Compound & Space group & System & Functional & Remark & Result \\
\hline
Sc4Ni5Zn & P4/mmm, #123 & - & r²SCAN & - & density of electronic states g(E) within roughly 0.2 eV on either side of the Fermi level 0.591 states/eV per atom \\
Au2Ag12In5 (100) surface & C2/m, #12 & 13.1-Å-thick slab & GGA-PBEsol & - & density of electronic states g(E) within roughly 0.2 eV on either side of the Fermi level 0.357 states/eV per atom \\
Sr2Ag2Ge & - & (010) film, about 12 Å thick (on the ordered crystal's own axes), with Au for the outermost Ag & HSE & - & density of electronic states g(E) within roughly 0.2 eV on either side of the Fermi level 0.349 states/eV per atom \\
SrLaCu2Sb2 (11-20) surface & P-3m1, #164 & 8.8-Å-thick slab & HSE & - & density of electronic states g(E) within roughly 0.2 eV on either side of the Fermi level 0.243 states/eV per atom \\
Ag2BrCl3 & Pm, #6 & freestanding sheet, N = 2 layers & DFT-LDA & - & density of electronic states g(E) within roughly 0.2 eV on either side of the Fermi level 0.727 states/eV per atom \\
CaNiO3 (100) surface & I4/mcm, #140 & 5.0-Å-thick slab & vdW-DF2 & - & density of electronic states g(E) within roughly 0.2 eV on either side of the Fermi level 0.776 states/eV per atom; largest atomic spin magnetic moment 0.001 Bohr magnetons \\
Zr6PtPd & I4/mmm & (100) surface, 7.0 Å film & GGA-PBEsol & - & density of electronic states g(E) within roughly 0.2 eV on either side of the Fermi level 1.494 states/eV per atom \\
CaFe2Si2 & I4/mmm, #139 & - & DFT-LDA & - & density of electronic states g(E) within roughly 0.2 eV on either side of the Fermi level 0.920 states/eV per atom; spin polarisation in the vicinity of the Fermi level -54.71 %; largest atomic spin magnetic moment 1.424 Bohr magnetons \\
RuI3 & P-31m, #162 & freestanding sheet, N = 2 layers & MGGAC & - & density of electronic states g(E) within roughly 0.2 eV on either side of the Fermi level 0.607 states/eV per atom; spin polarisation in the vicinity of the Fermi level -97.88 %; largest atomic spin magnetic moment 0.666 Bohr magnetons \\
TaFeB & P-62m, #189 & - & PBEsol+SOC & - & density of electronic states g(E) within roughly 0.2 eV on either side of the Fermi level 0.623 states/eV per atom \\
TaV3Ga2C2 & P3m1 & - & GGA-PBEsol & - & density of electronic states g(E) within roughly 0.2 eV on either side of the Fermi level 0.543 states/eV per atom \\
Nb2Si (101) surface & I4/mcm, #140 & 3.9-Å-thick slab & GGA-PBEsol & - & density of electronic states g(E) within roughly 0.2 eV on either side of the Fermi level 0.907 states/eV per atom \\
Ni3In & I4/mmm, #139 & - & vdW-DF-C09 & doubtful: the average over energy may be far from the value at the Fermi level itself, and can even change the other way & density of electronic states g(E) within roughly 0.2 eV on either side of the Fermi level 1.391 states/eV per atom \\
AgIn12Bi6 (0001) surface & R-3, #148 & 9.2-Å-thick slab & r²SCAN & - & density of electronic states g(E) within roughly 0.2 eV on either side of the Fermi level 0.429 states/eV per atom \\
ZrTi4Ir & C2/m, #12 & - & HSE & - & density of electronic states g(E) within roughly 0.2 eV on either side of the Fermi level 0.589 states/eV per atom \\
LaPdSb2 (100) surface & P4/nmm, #129 & 4.5-Å-thick slab & HSEsol & - & density of electronic states g(E) within roughly 0.2 eV on either side of the Fermi level 0.388 states/eV per atom \\
ZrIn2Al (100) surface & I4/mmm, #139 & 8.2-Å-thick slab & HISS & doubtful & density of electronic states g(E) within roughly 0.2 eV on either side of the Fermi level 0.572 states/eV per atom \\
SrNiAgGe & P4/nmm & (100) surface, 5.9 Å film & GGA-PBEsol & - & density of electronic states g(E) within roughly 0.2 eV on either side of the Fermi level 0.371 states/eV per atom \\
Ti3Ni5 (110) surface & P4/mmm, #123 & 6.5-Å-thick slab & r²SCAN+rVV10 & - & density of electronic states g(E) within roughly 0.2 eV on either side of the Fermi level 0.735 states/eV per atom \\
RuIrCo3 & - & thin (010)-oriented layer, film thickness ~7 Å, plane indexed on the ordered lattice, Ni replacing the outermost Co atoms & r²SCAN & - & density of electronic states g(E) within roughly 0.2 eV on either side of the Fermi level 1.170 states/eV per atom; spin polarisation in the vicinity of the Fermi level -16.97 %; largest atomic spin magnetic moment 2.057 Bohr magnetons \\
Ta2WB2 & - & thin (100)-oriented layer, film thickness ~12 Å, plane indexed on the ordered lattice, Nb replacing the outermost Ta atoms & HSE & - & density of electronic states g(E) within roughly 0.2 eV on either side of the Fermi level 0.345 states/eV per atom \\
La2NiCuGe2 & P-6m2 & (11-20) surface, 4.2 Å film & HSE & - & density of electronic states g(E) within roughly 0.2 eV on either side of the Fermi level 0.699 states/eV per atom \\
V5GaAl2 & - & thin (100)-oriented layer, ~9 Å thick ({110} of the parent tetragonal lattice) & HSE & - & density of electronic states g(E) within roughly 0.2 eV on either side of the Fermi level 0.491 states/eV per atom \\
VIr2 & I41/amd & (101) surface, 7.4 Å film & GGA-PBEsol & - & density of electronic states g(E) within roughly 0.2 eV on either side of the Fermi level 0.951 states/eV per atom; largest atomic spin magnetic moment 0.000 Bohr magnetons \\